First-principles data

Crystal	Symmetry	experiment	Theory	Remark	Result
HfSiS(001) on Ca4Bi2O(001)	-	-	r2SCAN+rVV10	-	shortest interatomic distance across the interface 2.97 Å; interface dipole barrier 0.620 eV
Mg3Ga2Se6	R3, No. 146	-	derived from HSE06 and from an estimate of the branch point (r2SCAN)	-	shifted charge neutrality level (CNL) relative to the CBM -0.80 eV
Hf2TiN3	P-3m1	-	DFT (r2SCAN)	-	first-step mass gain due to Mg uptake 0.9 %
dimolybdenum boride (211) on gold(100)	-	-	r2SCAN+rVV10	-	work of separation 3.22 J/m²; shortest interatomic distance across the interface 2.14 Å; contact potential difference V_CPD -0.424 eV
Nb3B4(001) on ruthenium(0001)	-	-	r2SCAN+rVV10	-	work of separation 4.84 J/m²; shortest interatomic distance across the interface 2.45 Å; contact potential difference V_CPD -1.13 eV
gallium phosphide/aluminum phosphide (substrate: Al0.5625Ga0.4375P(001))	-	the interface of AlP with GaP (zincblende): valence band offset = 0.55 eV (GaP's edge is the higher)	HSE06 + spin-orbit coupling	-	CBO (AlP relative to GaP) -0.565 eV; VBO (GaP relative to AlP) 0.620 eV; calculated bandgap of GaP 2.18 eV; calculated bandgap of AlP 2.23 eV
ThGe(100) on LiC(112)	-	-	r2SCAN+rVV10	this method failed a lab check: work of separation	work of separation 0.775 J/m²
Mo3V on amorphous ZrO2	-	-	DFT (r2SCAN)	a learned potential made the glass; this method failed a lab check: effective work function on HfO₂	effective work function (EWF) 3.95 eV
titanium nitride (100) deposited on osmium diantimonide (101)	-	-	r2SCAN+rVV10 with HSE06 band edges	this method failed a lab check: a barrier's change between two metals on one substrate	φBn 0.652 eV; φBp 0.233 eV
neodymium oxide (0001) on zinc oxide (0001)B, coincidence cell 2	-	-	r2SCAN+rVV10	-	work of separation 1.46 J/m²; shortest interatomic distance across the interface 2.21 Å
P63/mmc Mg(10-11) on P42/mnm FeF2(101)	-	-	r2SCAN+rVV10 with HSE06 band edges	this method failed a lab check: a barrier's change between two metals on one substrate	φBn 1.76 eV; φBp 1.95 eV
cuprous oxide (111) on ScAl3C3(0001)	-	-	r2SCAN+rVV10	-	work of separation 2.89 J/m²; shortest interatomic distance across the interface 1.98 Å; interface dipole barrier 2.80 eV